low-density a-InGaZnO4 (ρ = 5.53 g/cm³), O atom (neighbours Ga at 1.85 Å (which has 4 O), In at 2.08 Å (5 O), In at 2.19 Å (4 O); 3.0 Å from the defect) at an O vacancy holding one H (charge 0; as H on metal; the missing O was bonded to 2 In and 1 Ga; nearest metals In at 1.9 Å, Ga at 2.0 Å, In at 2.2 Å, Zn at 3.9 Å and Zn at 3.9 Å) by r2SCAN (remark: not checked against measurements; a learned potential made the glass; this form is never the stable one in HSE06) -> isotropic ¹⁷O hyperfine constant a_iso -65.8 MHz, oxygen-17 principal hyperfine parameter A of smallest magnitude -56.2 MHz, principal value of A(¹⁷O) with the second-largest magnitude -56.3 MHz, largest-magnitude principal value of the ¹⁷O hyperfine tensor -85.0 MHz